At the DFT (r2SCAN) level, cubic thulium nickel silicide (Tm3Ni6Si2) in Im-3m, no. 229 shows a volume of 14.6 Å^3/atom.